Computed values

At the rev-vdW-DF2 level, AlH(EtCp) adsorbed on Al/Co-terminated CoAl(110) (remark: some starts fell apart, so it may be short-lived) shows an Al–C bond length in the adsorbate of 2.09 Å and an Al–H bond length in the adsorbate of 1.96 Å.
At the hybrid DFT (HSE06) level, Cu on Hf's site in HfSiO4 (I41/amd) (in its lowest form at each charge) (remark: not checked against measurements) shows a trace of the relaxation volume tensor for q = -3, EF at the VBM of 10.5 Å3, a relaxation volume (charge state -3, electron reservoir at the CBM) of -1.4 Å3, a rate of change of the formation energy with equibiaxial tensile strain in (001), charge -3, Fermi level at the top of the valence band of -137 meV/% and a strain sensitivity of the charged-state formation energy at the VBM, q = -3, uniaxial tensile stress along [100], signed per unit tensile strain of -65 meV/%.
At the ωB97M-V//r2SCAN+rVV10 level, an inhibitor layer of chlorotrimethylsilane (bound by SiMe3Cl + H* → SiC3H9* + HCl) on amorphous Al2O3 film surface with an areal OH density of 7.2/nm² (simulation cell cross-section 1.11 nm²) (remark: r2SCAN+rVV10 missed its lab check on layers' densities and losses; one patch of a glass that a learned potential made; the slab has a lower form) shows a saturation coverage, until sites run out or further molecules gain over 0.5 eV less than the first of 2.7 molecules per nm².
According to DFT (r2SCAN), an In atom (bonded to 6 O; 3.17 Å from the defect) at interstitial H (charge +1; as a hydroxyl; nearest metals Zn at 2.3 Å, In at 2.6 Å, Ga at 2.7 Å, In at 2.7 Å and In at 2.9 Å) in a-In–Ga–Zn–O with cation ratio In:Ga:Zn = 4:1:1 (remark: such values missed their lab check, which had only other elements; a learned potential made the glass; includes a lasting rearrangement of the glass) has a ¹¹⁵In quadrupole coupling C_Q (eQV_zz/h) of -154 MHz and a η (EFG) of 0.82.
According to DFT (r2SCAN), a Ga atom (bonded to 5 O at 1.88 to 2.00 Å) in amorphous InGaZnO4 of low density (5.53 g/cm³) (defect-free, quenched sample 4) (remark: such values missed their lab check; a learned potential made the glass; the sign means little, as η is near 1) has a quadrupole interaction constant C_Q of the ⁷¹Ga nucleus of 6.2 MHz and a η (EFG) of 0.98.
According to scalar-relativistic MP2, a two-atom system of uncharged Mg and Hg in free space (lowest electronic state obtained, classical binary collision, repulsive part of the potential only, energy in the centre-of-mass frame) (remark: not checked against measurements) has a momentum transfer cross-section σmt at a collision energy of 100 eV of 4.09 Å² and a momentum transfer cross-section σmt at a collision energy of 300 eV of 2.46 Å².
According to harmonic transition-state theory on r2SCAN+rVV10//rev-vdW-DF2, BH3* + F* → BH2* + HF* on Ir(111) predosed to 7.8 F per nm² (cell cross-section 1.03 nm^2) (remark: the same calculation in rev-vdW-DF2 missed its lab check on clean surfaces' barriers; may be too fast, as any rise to the separated fragments isn't counted) has a lg(kf/s⁻¹) at 200 °C, site-normalised, unit coverages of 7.0, a lg(kf/s⁻¹) at 300 °C, site-normalised, unit coverages of 8.1 and a lg(kf/s⁻¹) at 400 °C, site-normalised, unit coverages of 8.9.
According to DFT (r2SCAN), Al-doped SiGe (F-43m, 8.7×10²⁰ cm⁻³, 3.7% of Si sites substituted) (ordered alloy supercell, periodic charge-neutral doping, pristine r2SCAN lattice constants, SOC not included) (remark: not checked against measurements) has a Fermi level penetration into the valence band (rigid bands of the pure host, same hole density) of 0.328 eV and a g(EF) of the undoped host in the rigid-band model at equal hole concentration of 4.3e+21 per eV per cm³.
At the r2SCAN+rVV10 level, one Cr atom on freestanding single-layer h-BN with an isolated N monovacancy (landing site for approach from below) shows an atoms-in-molecules (AIM) charge on Cr of 0.52 e, a Hirshfeld spin moment of Cr of 2.78 μ_B, a total magnetic moment of 3 μ_B and a shortest chromium–boron distance of 2.03 Å.
At the r2SCAN with HSE06 band edges + a polaron self-interaction correction level, an Y atom occupying a Mg lattice site in rock-salt magnesium oxide (remark: this method missed its lab check on levels) shows a ZPL (h⁺ capture at q = 0) of 6.03 eV, a reorganisation energy λ for hole capture by a centre of charge 0 of 1.18 eV, a ⟨ħω⟩ (h⁺ capture, initial q = 0) of 81 meV, a Huang–Rhys factor (lower bound) for hole capture in the 0 charge state of 14.5, a classical barrier height Eb for nonradiative h⁺ capture at q = 0 of 4.98 eV and a PL band width W(300 K) for hole capture by the 0 state of 0.76 eV.
According to RPBE//rev-vdW-DF2, the reaction H2* + Cl* → HCl* + H* on N/Ti-terminated TiN(100) (remark: freeing the products takes more than this barrier; a reactant or product has no intact minimum) has an ETS − EIS, with the reactants adsorbed separately as the initial state of 1.78 eV.
According to harmonic transition-state theory on optB88-vdW//rev-vdW-DF2, the elementary step cyclo[CH2CH2CH2CHCH2CH2CHCH]* → 1,5-COD* + H* over Cu(111) (cod: 1,5-cyclooctadiene) (remark: the same calculation in rev-vdW-DF2 missed its lab check on barriers) has a log10 of the forward rate coefficient in s⁻¹ at 200 °C of 6.6, a log10 of the forward rate coefficient in s⁻¹ at 300 °C of 7.8, a log10 of the forward rate coefficient in s⁻¹ at 400 °C of 8.7 and a log10 of the reverse rate coefficient in s⁻¹ per surface site at 300 °C, for unit coverages of the reacting species of 4.9.
At the transition-state theory on r2SCAN+rVV10 level, the reaction Si-H* + TiBr4 → Si-TiBr3* + HBr on 2×1-reconstructed Si(100) with both atoms of each dimer terminated by one H apiece (1.18 nm² surface unit cell, gas-phase pressure of 10 Pa) (remark: this method missed its lab check on sticking probabilities; with estimated vibrations) shows a log10 of the prefactor of the reaction from the adsorbed state in s⁻¹ at 250 °C of 12.1 and a log10 of the first-order rate constant for reaction of the adsorbed species, in s⁻¹, at 250 °C of -3.2.
According to rev-vdW-DF2, loss of one H atom from adsorbed CH3CHCH to the surface, forming CH2CHCH* and H*, on Al-terminated CuAl2(001) (θ phase) has a r(C···H) of the scissile bond in the transition structure of 1.76 Å, a TS imaginary mode frequency with a frozen slab (absolute value) of 678 1/cm, a Bader charge on the adsorbate in the transition state (net) of -2.18 e and a ZPE correction to the forward barrier of -0.17 eV.
At the DFT (r2SCAN) level, an In atom (bonded to 5 O; to 6 O without the defect; 2.56 Å from the defect) at an O vacancy holding two H (charge 0; as two H on metals; the missing O was bonded to 4 In; nearest metals In at 2.1 Å, In at 2.2 Å, In at 2.6 Å, In at 2.6 Å and In at 3.3 Å) in a-In–Ga–Zn–O with cation ratio In:Ga:Zn = 4:2:3 (remark: such values missed their lab check, which had only other elements; a learned potential made the glass; the sign means little, as η is near 1) shows a ¹¹⁵In quadrupole coupling C_Q (eQV_zz/h) of -285 MHz and a η (EFG) of 1.
At the DFT (r2SCAN) level, a Zn atom (neighbours O at 1.90, 1.97, 2.00 and 2.17 Å; nearest metal Zn at 2.95 Å; 4.84 Å from the defect) at an O vacancy (charge +1; the missing O was bonded to 1 In, 1 Ga and 1 Zn; nearest metals Ga at 1.8 Å, Zn at 2.1 Å, In at 2.4 Å, Zn at 3.3 Å and Zn at 3.8 Å) in amorphous In-Ga-Zn oxide (In:Ga:Zn = 5:1:6) (remark: a learned potential made the glass; it may ionize in a larger cell; this form is never the stable one in HSE06) shows a s-orbital spin population in the atom's PAW sphere of 0.004 electrons, a p-orbital spin population in the atom's PAW sphere of 0.004 electrons and an atomic d spin population ρd within the PAW radius of 0.002 electrons.
According to ωB97M-V/SMD//B3LYP-D4, the intermediate species in Y–O bond rupture via F⁻ attack on Y(OH)2(H2O)-OY(OH)2(H2O) (a molecular model of Y2O3) in aqueous medium (3 further explicit waters, etchant at 1 mol/L, a path on which the metal first binds the new group; at this point: with the bond whole and a new group other than water on the metal) has an Y-O WBO (bond to leaving group) of 0.40, an intrinsic atomic orbital partial charge on the central yttrium atom of 1.37 e, an IAO charge on the leaving O of -0.86 e and a Wiberg bond order (WBO) of the new yttrium–fluorine bond of 0.58.
According to HSE06 on r2SCAN geometries, an In atom (neighbours O at 2.06, 2.09, 2.11, 2.11 and 2.23 Å; nearest metal Ga at 2.96 Å; 4.76 Å from the defect) at an O vacancy (charge +1; the missing O was bonded to 1 In and 2 Ga; nearest metals Ga at 1.7 Å, In at 1.9 Å, Ga at 2.5 Å, Ga at 3.3 Å and In at 3.4 Å) in a-In-Ga-O (cation ratio In:Ga = 1:1) (remark: a learned potential made the glass; this form is never the stable one in HSE06) has a s-orbital spin population in the atom's PAW sphere of 0.001 electrons, a p-orbital spin population in the atom's PAW sphere of 0.002 electrons and an atomic d spin population ρd within the PAW radius of 0.001 electrons.
At the RPBE level, Mo at the fcc Rh Σ7 (321)[-111] symmetric tilt GB (one solute per 0.81 nm² of boundary area) (remark: the same calculation in r2SCAN missed its lab check) shows an E_seg,min (from a bulk Rh substitutional site, negative if bound) of -0.02 eV.
At the a collision-limit estimate on ωB97M-V//PBE0-D3(BJ) level, the gas-phase reaction CoCl2(tmeda) → CoCl2 + tmeda (tmeda: tetramethylethylenediamine) (remark: not checked against measurements; unsure, as CCSD(T) disagrees) shows a log10 of the upper-bound first-order rate constant (s⁻¹) in the high-pressure limit at 200 °C of -4.8, a log10 of the upper-bound first-order rate constant (s⁻¹) in the high-pressure limit at 300 °C of -0.8 and a log10 of the upper-bound first-order rate constant (s⁻¹) in the high-pressure limit at 400 °C of 2.1.
At the HSE06 (partly with r2SCAN force constants) + T-matrix and Boltzmann transport level, a Sb atom occupying a Zn lattice site in wurtzite zinc oxide (P63mc, No. 186) (+1 charge state, 1 × 10²⁰ defects per cm³, excluding phonon scattering by free carriers) (remark: the same calculation in r2SCAN missed its lab check on dopants that give free carriers; the defect's scattering is probably a little low; the longest shear waves are probably too slow) shows an average defect scattering rate of 0.5 THz phonons from the force-constant difference alone of 0.65 ns⁻¹ and an average defect scattering rate of 1 THz phonons from the force-constant difference alone of 12 ns⁻¹.
According to PBE0-D3(BJ) on r2SCAN+rVV10 geometries, the reaction Si-O + NH3 → Si-NH2 + H-O of one molecule with one Si-O bond in phosphosilicate glass with one P to eight Si (modelled as Si32P4O74) (lowest found in a search over such bonds) (remark: barely checked against measurements; the glass is a bond-switching model; probably about 0.2 eV too low, to judge by coupled cluster on molecules; a higher saddle may lie on the way) has a ΔE‡ (relative to the separated gas molecule and glass) of 0.35 eV.
According to DFT (r2SCAN), FE o-phase ZrO2 (Pca2_1) containing clusters of adjacent substitutional Y atoms (12.5% of cations) and compensating O vacancies (3.12% of O sites) (zero stress, Zr28Y4O62 supercell, single domain, axis 1 ∥ long axis, axis 3 ∥ P (fluorite reference)) (remark: not checked against measurements; the polar phase is strongly distorted) has an e33 of -0.05 C/m2, an e31 of -0.57 C/m2, an e32 of -1.04 C/m2, an e15 of 0.12 C/m2 and an e24 of 0.87 C/m2.
At the harmonic transition-state theory on r2SCAN+rVV10//rev-vdW-DF2 level, SiH3SiH2SiH2* dissociation to SiH2SiH2* + SiH3* on Mo5Si3(110)-Si (remark: the same calculation in rev-vdW-DF2 missed its lab check on barriers; a bond is so stretched that an adsorbate may be little more than its pieces) shows a log10 of the forward rate coefficient in s⁻¹ at 200 °C of 8.5, a log10 of the forward rate coefficient in s⁻¹ at 300 °C of 9.2 and a log10 of the forward rate coefficient in s⁻¹ at 400 °C of 9.7.